First-principles data

formula & space group & theory & remark & E$_{f}$ [eV/atom] \\
\hline
Cu$_{2}$Co$_{2}$TiSnSe$_{8}$ & C2/m, no. 12 & PBEsol & - & -0.44 \\
ordered Mg$_{0.25}$Hg$_{0.75}$Se$_{0.25}$Te$_{0.75}$ & Pmm2, no. 25 & LDA & doubtful: it includes the strain energy of another functional's geometry & -0.37 \\
FeMn$_{2}$CoNi$_{8}$ & P-31m, no. 162 & MACE-MPA-0 (machine-learned potential) & - & -0.02 \\
LaZrTe$_{3}$ & C2/m, no. 12 & PET-MAD-S 1.6 (machine-learned potential) & - & -1.44 \\